Compound	Symmetry	Case	Method	Remark	Result
rutile germania	P42/mnm	oxygen vacancy (V_O), charge +1, spin 1/2, about C2v symmetry	DFT-HSE06	this charge is never the stable one	net unpaired spin on all germanium atoms combined 0.55 electrons; net unpaired spin on all oxygen atoms combined 0.45 electrons
zinc-blende SiGe	F-43m	vacancy of Ge, an ordered alloy, charge -2, spin 1, about D2d symmetry	PBEsol on HSE06 geometries	a lower, rearranged state exists; the state is in doubt	net unpaired spin on all germanium atoms combined 0.72 electrons; net unpaired spin on all silicon atoms combined 1.28 electrons
silicon	-	germanium–vacancy pair (V_Si–Ge_Si), charge +1, spin 1/2, about Cs symmetry	r²SCAN on HSE06 geometries	sensitive to the k-mesh	net unpaired spin on all germanium atoms combined 0.06 electrons; net unpaired spin on all silicon atoms combined 0.94 electrons
anatase TiO2	I41/amd	Ge on Ti's site, charge +1, spin 1/2, about Cs symmetry	r²SCAN on HSE06 geometries	-	net unpaired spin on all germanium atoms combined -0.01 electrons; net unpaired spin on all oxygen atoms combined 1.06 electrons; net unpaired spin on all titanium atoms combined -0.05 electrons
β-silicon nitride	P63/m	germanium incorporated on the silicon sublattice (Ge_Si), charge -1, spin 1/2, about Cs symmetry	r²SCAN on HSE06 geometries	this charge is never the stable one	net unpaired spin on all germanium atoms combined 0.34 electrons; net unpaired spin on all nitrogen atoms combined 0.50 electrons; net unpaired spin on all silicon atoms combined 0.16 electrons
zircon-type hafnium silicate	-	germanium incorporated on the hafnium sublattice (Ge_Hf), charge -1, spin 1/2, about C2v symmetry	DFT-HSE06	this charge is never the stable one	net unpaired spin on all germanium atoms combined 0.46 electrons; net unpaired spin on all hafnium atoms combined 0.00 electrons; net unpaired spin on all oxygen atoms combined 0.51 electrons; net unpaired spin on all silicon atoms combined 0.03 electrons
low quartz (silica)	-	oxygen vacancy paired with germanium incorporated on the silicon sublattice (V_O–Ge_Si), charge -1, spin 1/2, about C1 symmetry	DFT-HSE06	a lower, rearranged state exists	net unpaired spin on all germanium atoms combined 0.34 electrons; net unpaired spin on all oxygen atoms combined 0.30 electrons; net unpaired spin on all silicon atoms combined 0.36 electrons
germanium	-	oxygen interstitial defect paired with a monovacancy (O_i–V_Ge), at the measured lattice, charge -1, spin 1/2, about Cs symmetry	PBEsol on HSE06 geometries	probably depends on the cell's size; sensitive to the k-mesh	net unpaired spin on all germanium atoms combined 0.98 electrons; net unpaired spin on all oxygen atoms combined 0.02 electrons
ordered Hf0.5Zr0.5O2	Pc	germanium incorporated on the hafnium sublattice (Ge_Hf), polar orthorhombic phase, Hf and Zr in alternate (001) planes, charge +1, spin 1/2, about C1 symmetry	DD-PBE0 on HSE06 geometries	-	net unpaired spin on all germanium atoms combined -0.01 electrons; net unpaired spin on all hafnium atoms combined -0.01 electrons; net unpaired spin on all oxygen atoms combined 1.03 electrons; net unpaired spin on all zirconium atoms combined -0.01 electrons